GdMn3V4O12 (Im-3) was studied in hybrid DFT (HSE06), where its E_form equals -2.57 eV per atom.
Within DFT (r2SCAN), tribasic magnesium phosphate (P-1) is found to have an E_form of -2.84 eV per atom. When Mg3(PO4)2 (P21/c) is measured, the formation enthalpy is -3.0142 eV/atom (298 K).
Within DFT (r2SCAN), BaIr (R-3m) is found to have an E_form of -0.31 eV per atom.
La2MoO5 (P4/m) was studied in r²SCAN+U, where its E_form equals -3.16 eV per atom.
zinc phosphorus triselenide (C2/m) was studied in HSE06+D3, where its E_form equals -0.39 eV per atom.
Within r²SCAN+U, FeGa2(PO4)3 (C2) is found to have an E_form of -2.33 eV per atom.
CaY2O4 (Pnma) was studied in hybrid DFT (HSE06), where its E_form equals -3.44 eV per atom.
Within r²SCAN+rVV10, AuGeTe (P-3m1) is found to have an E_form of 0.08 eV per atom.